Crystal; Case; Method; Remark; Substrate workfunction (WF) before SAM deposition [eV]
unmodified gold (111); ordered monolayer of the alcohol C10H5F17O (R-OH → RO* + ½ H2, R = 1H,1H,2H,2H-perfluorodecyl), molecules packed at 3.43 per nm², 1 to a cell; optB88-vdW on rev-vdW-DF2 geometries; "not checked against measurements; noisy by about 0.05 eV; without the herringbone reconstruction"; 5.49
unmodified aluminum (111); ordered monolayer of the thiol C6HF5S (R-SH → RS* + ½ H2, R = pentafluorophenyl), molecules packed at 2.9 per nm², 1 to a cell; optB88-vdW on rev-vdW-DF2 geometries; "not checked against measurements; noisy by about 0.05 eV"; 4.20
unmodified palladium (111); ordered monolayer of the thiol C10H5F17S (R-SH → RS* + ½ H2, R = 1H,1H,2H,2H-perfluorodecyl), molecules packed at 3.81 per nm², 1 to a cell; optB88-vdW on rev-vdW-DF2 geometries; "not checked against measurements; r2SCAN+rVV10's magnetism here may be an artefact; noisy by about 0.05 eV"; 5.59
unmodified silver (111); ordered monolayer of the phosphonic acid C10H6F17O3P (R-PO(OH)2 → RPO3* + H2, R = 1H,1H,2H,2H-perfluorodecyl), molecules packed at 3.47 per nm², 1 to a cell; optB88-vdW on rev-vdW-DF2 geometries; "not checked against measurements; noisy by about 0.05 eV"; 4.77